Task: estimate the DFT-HSE06 result for YAg16In7B8S32 in I-4.
Answer: formation enthalpy -0.5 eV per atom